Computed values

| formula | case | theory | remark | change in the cell's outward dipole (after the step, with any gaseous product gone, from the surface before the step) [e Å] |
|---|---|---|---|---|
| amorphous SiO2 surface with 4.1 OH groups per square nanometer | reaction O-H* + O-Ti(C5H5)(NMe2)2* → (O)2Ti(C5H5)(NMe2)* + HNMe2 (later ligand exchange; following O-H* + TiCp(NMe2)3 → O-Ti(C5H5)(NMe2)2* + HNMe2; the grafted Ti is bonded to one O of the surface), periodic cell with a 1.45 nm² cross section | r2SCAN+rVV10 | one patch of a glass that a learned potential made | 0.24 |